r2SCAN+U run on PuAl2Ba3O8 (P-3m1) finished: average Bader volume per Ba atom = 24.2 Å3, average Bader volume per Al atom = 3.6 Å3, average Bader volume per Pu atom = 15.4 Å3, average Bader volume per O atom = 16.2 Å3
r2SCAN run on dititanium carbide (Pnma) finished: average Bader volume per Ti atom = 12.6 Å3, average Bader volume per C atom = 14.6 Å3